First-principles data

Within r2SCAN, a Ru-for-Nb substitution (Ru_{Nb}) in monoclinic LaNbO4 (doped with 12.5% ruthenium) is found to have a unit cell dimension a of 7.322 Å, a unit-cell edge length b of 11.54 Å, a cell parameter along the c axis of 5.192 Å, an average bond length at the dopant site (4 nearest neighbors) of 1.856 Å and a relative change in mean atomic volume of -0.765 %.
Within PET-OMat-S (machine-learned potential), the (110) facet of HfPdCu intermetallic in I4mm, No. 107 (9.5 Å thick layer) is found to have a surface energy per unit area of 1.50 J m⁻².
A Sb-for-Sn substitution (Sb_{Sn}) in SnSi2Ge3 in Cc, No. 9 (1 out of 6) was studied in r2SCAN, where its unit cell dimension a equals 7.021 Å, its unit-cell edge length b equals 12.25 Å, its cell parameter along the c axis equals 6.962 Å, its average bond length at the dopant site (4 nearest neighbors) equals 2.673 Å and its relative change in mean atomic volume equals 0.440 %.
Within MACE-MPA-0 (machine-learned potential), the (11-20) facet of MgYAu4Zn2 intermetallic in R-3m, No. 166 (6.7 Å thick layer) is found to have a surface energy per unit area of 0.80 J m⁻².
Ti5In4 intermetallic in I4/mmm, No. 139 was studied in MACE-MPA-0 (machine-learned potential) (remark: without LO-TO splitting), where its highest-frequency Γ mode without LO–TO splitting equals 213 cm-1.
MnAg3Pt5 intermetallic in Imm2, No. 44 was studied in PBEsol, where its magnetic moment per atom equals 0.49 μB/atom.
A Pb-for-Bi substitution (Pb_{Bi}) in AgBiF4 (silver bismuth fluoride) in I41md, No. 109 (1 out of 4) was studied in AM05, where its computed maximum gap around the Fermi energy equals 2.992 eV and its computed energy gap between occupied and unoccupied states equals 0.000 eV.
Within LDA, a W-for-Ti substitution (W_{Ti}) in L12 TiAl3 (doped with 25% tungsten) is found to have an electronic density of states near the Fermi level (within about 0.4 eV) of 0.641 states/eV per atom.
A neutral Y vacancy (V_{Y}) in Sr2YAgSe4 (strontium yttrium silver selenide) in P2/m, No. 10 (relative to the pure elements, supercell of 32 atoms) was studied in r2SCAN, where its defect formation energy equals 7.91 eV.
A Ba-for-K substitution (Ba_{K}) (9-fold site) in K3Ni2F7 (potassium nickel fluoride) in I4/mmm, No. 139 (1 out of 6) was studied in AM05 (remark: not the ground state), where its M_tot per cell equals 7 Bohr magnetons and its largest on-site spin moment equals 1.554 Bohr magnetons.
An In-for-Si substitution (In_{Si}) (site 1 of 3) in ordered Sn0.125Si0.875C in Fmm2, No. 42 (1 out of 14) was studied in HSE06, where its computed energy gap between occupied and unoccupied states equals 0.000 eV.
Within r2SCAN, La8Ir3Te4Se in R-3m, No. 166 is found to have a unit cell dimension a of 8.698 Å and a cell parameter along the c axis of 22.76 Å.
A neutral V-on-Ir antisite in V6IrAl in Pm-3 (32-atom cell, from the pure elements) was studied in LDA (remark: doubtful: it includes the strain energy of another functional's geometry), where its defect formation energy equals 2.01 eV.
Within r2SCAN, the (110) surface of Y5Ru4Ni in P4/mmm (4.8 Å film) is found to have a surface energy per unit area of 1.37 J m⁻².
Within LDA, the (11-20) surface of Ru3RhPt2 in P3m1 (8.1 Å film) is found to have an electronic density of states near the Fermi level (within about 0.2 eV) of 1.541 states/eV per atom.
Within HISS, a 2D sheet of C3NH5Br in P-1, No. 2 (N = 2 layers) is found to have a computed bandgap of 5.42 eV.
Sc2IrCo intermetallic in Fm-3m, No. 225 was studied in HSE06, where its electronic density of states near the Fermi level (within about 0.2 eV) equals 0.345 states/eV per atom, its spin polarisation of the electronic states near the Fermi level equals -3.64 % and its largest on-site spin moment equals 1.577 Bohr magnetons.
A neutral H interstitial in BaZn2Ga6 in P4/mmm (36-atom cell, from the pure elements) was studied in PET-OMat-S (machine-learned potential), where its defect formation energy equals 0.57 eV.
The (100) facet of Ti4NiBi2 intermetallic in I4/mcm, No. 140 (10.5 Å thick layer) was studied in PBEsol, where its surface energy per unit area equals 1.50 J m⁻².
Within LDA, the (100) facet of YCu2Si2 (yttrium copper silicide) in I4/mmm, No. 139 (5.9 Å thick layer) is found to have a vacuum work function of 4.48 eV.
Within PBEsol+D3(BJ), ordered Ba0.25Sr0.75S in P4/mmm, No. 123 (remark: doubtful) is found to have a CBM effective mass of 0.40 mₑ.
Within AM05, Ir4Co2Ru3 in Immm (remark: doubtful: it includes the strain energy of another functional's geometry) is found to have an alloy formation enthalpy from the I4/mmm parent compounds Ir4Co5 and Ir4Ru5 of 9.304 meV atom⁻¹.
Within r2SCAN, an In-for-Mg substitution (In_{Mg}) (13-fold site) in Mg4Pd5Bi4 intermetallic in R3m, No. 160 (doped with 6.25% indium) is found to have a unit cell dimension a of 4.619 Å, a cell parameter along the c axis of 44.96 Å, an average bond length at the dopant site (13 nearest neighbors) of 3.080 Å and a relative change in mean atomic volume of 0.385 %.
Within r2SCAN+rVV10, La2RuNi3Si4 (lanthanum ruthenium nickel silicide) in P-4m2, No. 115 is found to have an electronic density of states near the Fermi level (within about 0.4 eV) of 0.447 states/eV per atom.